Simulation summary

tetragonal BaYAg2O5 (No. 123), on the lattice of BaYCu2O5
functional: DFT-PBE
mean nearest-neighbour (NN) spacing: 2.119 Å
mean bond length between the Ag site and its 5 nearest neighbours: 2.005 Å

PtNi3GeSi3 (Pm), +2.4% uniaxial strain along [010], other dimensions held
functional: DFT-PBEsol
mean nearest-neighbour (NN) spacing: 2.329 Å
min. Pt–1NN distance: 2.372 Å
maximum distance from Pt to its first-shell neighbors: 2.786 Å

monoclinic AgInSSe (No. 9), on the lattice of AgGaSSe
functional: DFT-PBEsol
mean nearest-neighbour (NN) spacing: 2.433 Å
mean bond length between the In site and its 4 nearest neighbours: 2.492 Å

trigonal Zn2SnTe3 (No. 156), on the lattice of Zn2GeTe3
functional: rev-vdW-DF2
mean nearest-neighbour (NN) spacing: 2.682 Å
mean bond length between the Sn site and its 4 nearest neighbours: 3.049 Å

BaSrRu2O6 (Imm2), +6.75% shear strain between [001] and [100]
functional: DFT-PBE
mean nearest-neighbour (NN) spacing: 2.135 Å
min. O–1NN distance: 1.967 Å
maximum distance from O to its first-shell neighbors: 2.083 Å

monoclinic NaMnO2 (No. 12), on the lattice of NaNiO2
functional: DFT-PBE
mean nearest-neighbour (NN) spacing: 2.026 Å
mean bond length between the Mn site and its 4 nearest neighbours: 1.935 Å

trigonal NbMoN2 (No. 164), -4.5% uniaxial strain along [0001], other dimensions held
functional: DFT (r2SCAN)
mean nearest-neighbour (NN) spacing: 2.154 Å
min. Nb–1NN distance: 2.175 Å
maximum distance from Nb to its first-shell neighbors: 2.175 Å

tetragonal In2PAs (No. 115), +2.25% shear strain between [001] and [100]
functional: DFT-PBEsol
mean nearest-neighbour (NN) spacing: 2.571 Å
min. As–1NN distance: 2.611 Å
maximum distance from As to its first-shell neighbors: 2.630 Å